Simulation summary

| compound | space group | system | method | calculated electronic band gap [eV] |
|---|---|---|---|---|
| MgZn3O4 | - | (100) film, about 11 Å thick | DFT-HSE06 | 2.77 |
| Mg2Rh2Al | P4/mbm | (1 0 0) facet, 6.3 Å thick | DFT-HSE06 | 0.00 |